Simulation summary

1. amorphous Al2O3 with 7.2 OH/nm², reaction [C8H17S]* + Mo(CO)6 → [C8H17S]Mo(CO)5* + CO at a full inhibitor layer of 1-octanethiol (bound by OctSH + OH* → C8H17S* + H2O; 4.5 per nm²), A = 1.11 nm², P = 10 Pa: transition-state theory on ωB97M-V//r²SCAN+rVV10 (remark: not checked against measurements; a higher saddle may lie on the way; an unconfirmed saddle; one patch of a glass that a learned potential made; the slab has a lower form; with estimated vibrations) Arrhenius activation energy for reaction from the adsorbed state (250 °C) 2.54 eV, log k (base 10, k in s⁻¹) for the surface reaction from the adsorbed state at 250 °C -12.2, log10(k_−1/s⁻¹) for the reverse step at 250 °C 11.7, lg of the reactive collision probability at the surface at 250 °C -24.7
2. amorphous SiO2 with 4.1 OH/nm², reaction O-H* + HfCl4 → O-HfCl3* + HCl at a full inhibitor layer of butanoic acid (bound by nPrCOOH + OH* → C4H7O2* + H2O; 3.4 per nm²), less one molecule per cell,, A = 1.45 nm², P = 10 Pa: transition-state theory on HSE06-D3(BJ)//r²SCAN+rVV10 (remark: not checked against measurements; an unconfirmed saddle; one patch of a glass that a learned potential made; the slab has a lower form; with estimated vibrations) Arrhenius activation energy for reaction from the adsorbed state (250 °C) 0.57 eV, log k (base 10, k in s⁻¹) for the surface reaction from the adsorbed state at 250 °C 7.6, log10(k_−1/s⁻¹) for the reverse step at 250 °C 12.9, lg of the reactive collision probability at the surface at 250 °C 0.0